ordered Sn₀.₇₅Si₀.₂₅O₂ [P2/m, no. 10]; r²SCAN; mean atomic volume 11 A^3/atom
In6NP5 [P2], neutral P vacancy (site 1 of 3), 24-atom cell; GGA-PBE; mean radial displacement of the defect's first coordination shell (positive outward) -0.124 Å; maximum change in position of a host atom 0.267 Å
BiYNa [I4/mmm, no. 139]; MACE-MPA-0 (machine-learned potential); heat of formation -0.6 eV/atom
NiAl, (110) film, about 8 Å thick, with Cu for the outermost Al; GGA-PBEsol; ⟨dNN⟩ 2.401 Å; separation of the outermost nuclei along the surface normal 5.940 Å; nearest-neighbour distance from a substitution site to the rest of the slab 2.464 Å